Calculated properties

1. Pa3As4 (I-43d), Ge substituting for As, 1 in 16: DFT (PBEsol) density of states N(E) averaged over approximately E_F ± 0.4 eV 1.586 states/eV per atom
2. Zr2HfScN4 (P2/m, No. 10), neutral C_i, 32 atoms per supercell: hybrid DFT (HSE06) density of states N(E) averaged over approximately E_F ± 0.4 eV 0.209 states/eV per atom
3. Zn7Au4Ca3 (P-1, No. 2), neutral V_Au (5-fold site), 28 atoms per supercell: DFT (PBEsol) density of states N(E) averaged over approximately E_F ± 0.4 eV 0.419 states/eV per atom
4. NaSr2Ta3O9 (P-3m1): HSEsol density of states N(E) averaged over approximately E_F ± 0.4 eV 0.167 states/eV per atom
5. B2 RuSc, Zr_Sc, 1/16 substitution: DFT (r2SCAN) density of states N(E) averaged over approximately E_F ± 0.4 eV 0.827 states/eV per atom
6. Zr3N2 (Immm, No. 71): DFT (LDA) density of states N(E) averaged over approximately E_F ± 0.4 eV 0.444 states/eV per atom
7. GaMn4Ge3 (R3, No. 146), neutral Ge_Ga, 32 atoms per supercell: DFT (LDA) density of states N(E) averaged over approximately E_F ± 0.4 eV 0.685 states/eV per atom, spin polarization around the Fermi energy -2.87 %
8. Nb3Ir (Pm-3n), Sn substituting for Ir, 1 in 8: hybrid DFT (HSE06) density of states N(E) averaged over approximately E_F ± 0.4 eV 0.576 states/eV per atom
9. Cu9ScMg2 (C2/m, No. 12), neutral Cu_Mg, 36 atoms per supercell: DFT (r2SCAN) density of states N(E) averaged over approximately E_F ± 0.4 eV 0.444 states/eV per atom
10. W2NCl8 (P-1, No. 2), O_N, 1/4 substitution: DFT (r2SCAN) density of states N(E) averaged over approximately E_F ± 0.4 eV 0.519 states/eV per atom
11. SnV3 (P4/mmm, No. 123), As_Sn, 1/8 substitution: r²SCAN+SOC density of states N(E) averaged over approximately E_F ± 0.4 eV 0.851 states/eV per atom
12. Ga6Pd2Ni2Ca (Amm2, No. 38): r²SCAN+rVV10 density of states N(E) averaged over approximately E_F ± 0.4 eV 0.358 states/eV per atom
13. Cu6InSi (Pmm2), neutral In vacancy, 32-atom cell: HISS density of states N(E) averaged over approximately E_F ± 0.4 eV 0.226 states/eV per atom
14. Rh2CuAl8 (C2/m): DFT (LDA) density of states N(E) averaged over approximately E_F ± 0.4 eV 0.302 states/eV per atom
15. Ru3HfSc2 (P-3m1, No. 164): DFT (r2SCAN) density of states N(E) averaged over approximately E_F ± 0.4 eV 0.618 states/eV per atom
16. h-iron(II,III) oxide (Cmcm, No. 63): DFT (r2SCAN) (remark: not the ground state) density of states N(E) averaged over approximately E_F ± 0.4 eV 0.306 states/eV per atom, spin polarization around the Fermi energy -96.05 %, largest local spin magnetic moment μ_spin 3.948 Bohr magnetons; vs experimental value: Fe3O4 (Fd-3m): ordered moment = 3.82 μB (single crystal, for Fe, 298 K, A (tetrahedral) site, 1.2% Ti, room temperature uncertain)
17. CoFeTa4 (I422, No. 97), neutral V_Co, 24 atoms per supercell: DFT (PBEsol) density of states N(E) averaged over approximately E_F ± 0.4 eV 1.098 states/eV per atom
18. Ag9Ge2O8I (C2/m), N substituting for O (site 3 of 3), 1 in 16: DFT (PBEsol) density of states N(E) averaged over approximately E_F ± 0.4 eV 0.322 states/eV per atom
19. V2CS (R-3m, No. 166): TM density of states N(E) averaged over approximately E_F ± 0.4 eV 0.679 states/eV per atom
20. ZrHfCSb (P-3m1, No. 164), neutral C_i, 32 atoms per supercell: SG4 density of states N(E) averaged over approximately E_F ± 0.4 eV 0.439 states/eV per atom
21. TiWNb2O8 (Cmmm, No. 65): SCAN+rVV10 density of states N(E) averaged over approximately E_F ± 0.4 eV 0.353 states/eV per atom
22. Sc8C3O (R-3m): DFT (LDA) density of states N(E) averaged over approximately E_F ± 0.4 eV 0.765 states/eV per atom
23. Ni5Pt3GeSi3 (Pm, No. 6): hybrid DFT (HSE06) density of states N(E) averaged over approximately E_F ± 0.4 eV 0.151 states/eV per atom
24. Mo2Cr3C2 (C2/m): DFT (LDA) density of states N(E) averaged over approximately E_F ± 0.4 eV 0.715 states/eV per atom